Calculated properties

## MnZnSi2O6 (P2_1/c), (010) face
DFT (r2SCAN) results
ionization potential: 5.6 eV

## TbNaSe2 (I4_1/amd), (100) face
band alignment (HSE06, as a correction to r2SCAN+rVV10) results
remark: 4f levels left out
limiting barrier from GaAs by HSE06: 0.08 eV
barrier for holes from GaAs by HSE06 at the most stable face: 0.08 eV
barrier for electrons from GaAs by HSE06 at the most stable face: 0.89 eV

## Pd15Mn5B (P4/mmm)
DFT (r2SCAN) results
volume: 15 Å³ per atom

## Ag8Hg3PdSn4Se16 (Cm)
hybrid DFT (HSE06) results
theoretical band gap: 0.5 eV